DFT results

| Crystal | Space group | System | Theory | Remark | Result |
|---|---|---|---|---|---|
| Pd4PtNb | Cmmm | - | HSEsol | - | theoretical band-gap energy 0.00 eV |
| TlCaTeI | - | Se incorporated on the I sublattice (SeI) in a sheet, sublattice concentration 1/9 | HISS | doubtful | conduction band minimum below the vacuum level 5.49 eV |
| AgRuO4 | C2/c | neutral interstitial He atom (He_i), 24-atom supercell | HSEsol | - | density of states within about 0.4 eV of the Fermi energy 0.255 states/eV per atom |
| MgTaN2 | I41/amd | (101) surface, 3.8 Å film | DFT (PBEsol) | - | workfunction 2.95 eV |
| GaMnIrFe | F-43m | - | DFT-LDA | - | magnetic moment per atom 0.69 μB per atom |
| PtRh3Mn | P2_1/m | - | r2SCAN meta-GGA | not the ground state | bulk modulus B 221 GPa |
| Ga3PdSr3 | P-1 | neutral Ga vacancy (VGa) (next to 1 Ga and 1 Pd), 28-atom supercell | DFT (PBEsol) | - | density of states within about 0.4 eV of the Fermi energy 0.719 states/eV per atom |
| BiHfCa2O6 | C2/m | - | SevenNet-0 (machine-learned potential) | - | ΔEf -2.59 eV atom⁻¹ |
| Ni3PtCo3 | P6_3/m | - | HSE06 hybrid DFT | doubtful: it includes the strain energy of another functional's geometry | ΔEf -0.16 eV atom⁻¹ |
| Heusler ScCu2Ga | Fm-3m | (110) surface, 8.6 Å film | WC | - | density of states within about 0.2 eV of the Fermi energy 0.551 states/eV per atom |
| InSn5 | - | (010) film, about 14 Å thick ({110} on the underlying tetragonal axes), with Ge for the outermost Sn | DFT (PBEsol) | - | average distance from each atom to its closest neighbor 2.982 angstrom; thickness d from the bottommost to the topmost atom 11.42 angstrom; nearest-neighbour separation between a substitutional atom and the host film 2.844 angstrom |
| Au2VNb2 | I4/mmm | Ti incorporated on the vanadium sublattice (Ti_V), sublattice concentration 1/5 | DFT-LDA | - | density of states within about 0.4 eV of the Fermi energy 0.763 states/eV per atom |
| WTiZr3Si3 | P-6c2 | Hf incorporated on the Zr sublattice (HfZr), sublattice concentration 1/12 | r2SCAN+SOC | - | substitution energy E_sub 0.08 eV |
| Mo3Te4 | R-3 | Au incorporated on the Mo sublattice (AuMo), sublattice concentration 1/12 | DFT (PBEsol) | - | substitution energy E_sub 1.06 eV |
| La4SbSe3 | I4/mmm | Pb incorporated on the Sb sublattice (PbSb), sublattice concentration 1/5 | r2SCAN+SOC | - | density of states within about 0.4 eV of the Fermi energy 0.544 states/eV per atom |
| Ni2Fe2Mn | R-3m | - | HSE06 hybrid DFT | - | magnetic moment per atom 2.37 μB per atom |
| Ge2HfTiO6 | R3m | - | r2SCAN meta-GGA | - | electron effective mass 1.66 m₀ |
| Al2Ga5P4Sb3 | Cm | neutral Ga-on-P antisite (GaP) (site 1 of 4), 42-atom supercell, elemental reference states | PET-OMat-S (machine-learned potential) | - | ΔEf 1.89 eV |
| Pd2Se3 | R-3c | neutral Pd-on-Se antisite (PdSe), 30-atom supercell, Se-rich conditions | HSE06 hybrid DFT | doubtful: it includes the strain energy of another functional's geometry | ΔEf 1.37 eV |
| AgAuZrHf | P4mm | neutral Hf vacancy (VHf), 32-atom supercell | DFT (PBEsol) | - | density of states within about 0.4 eV of the Fermi energy 0.597 states/eV per atom |
| famatinite Cu3SbS4 | I-42m | - | HISS | - | density of states within about 0.4 eV of the Fermi energy 0.000 states/eV per atom |
| ZnMn6GeN2 | P4/mmm | Mg incorporated on the Zn sublattice (MgZn), sublattice concentration 1/4 | DFT (PBEsol) | - | substitution energy E_sub 0.31 eV |
| GaCuLaCa (1 1 0) | F-43m | thickness t = 12.8 Å | rMS-RPBEl | doubtful: it includes the strain energy of another functional's geometry | specific surface energy 0.74 J m-2 |
| Re7U4Si6 | Im-3m | neutral U vacancy (VU), 34-atom supercell | BEEF-vdW | - | density of states within about 0.4 eV of the Fermi energy 0.927 states/eV per atom |